Calculated properties

formula	space group	functional	surface formation energy [J/m2]
Mg3BeGa8Te16(112) slab	P-4	DFT-r2SCAN	0.39
Li8Th3ZrTe12(26-1) slab	C2	DFT-r2SCAN	0.34
Cd6Si2As5Cl5(001) slab	C2	r2SCAN+rVV10	0.35
Cu3VSe4(001) slab	I-42m	DFT-r2SCAN	0.07